Calculated properties

| crystal | case | functional | remark | net Ru growth per cycle at 100 °C [atoms/nm²] | net Ru growth per cycle at 200 °C [atoms/nm²] |
|---|---|---|---|---|---|
| thermal Ru(hfac)2(CO)2/N2H4 ALD process for Ru on Ru(0001) | doses: 10 Pa for 2 s then 100 Pa for 10 s, with 5 s purges, hfac: hexafluoroacetylacetonate | a mean-field microkinetic model on optB88-vdW//rev-vdW-DF2 (worse than guessing on published processes) | this model missed its lab check; the model has no sink for the precursor's carbon, so any that stays limits growth; no growth of Ru, with solid C favoured; that may be false, as this functional puts deposition too far uphill | 0.00 | 0.00 |